- W$_{2}$MoReSeS$_{7}$, 2D form: DFT (PBEsol) (remark: doubtful) work function 3.93 eV